{"formula": "low-density non-crystalline InGaZnO4 (mass density 5.24 g/cm³)", "case": "O atom (bonded to 1 In, 2 Ga and 1 Zn; to 2 Ga and 1 Zn without the defect; 3.46 Å from the defect) at interstitial H (charge -1; as a hydroxyl; nearest metals Ga at 2.5 Å, In at 2.8 Å, Zn at 3.1 Å, Ga at 3.2 Å and Zn at 5.4 Å)", "xc": "HSE06 on r2SCAN geometries", "remark": "such values missed their lab check; a learned potential made the glass; it may ionize in a larger cell; metals trap two of the electrons, and in HSE06 such forms are almost never as stable as charge +1; includes a lasting rearrangement of the glass", "C_Q(¹⁷O) [MHz]": -4.19}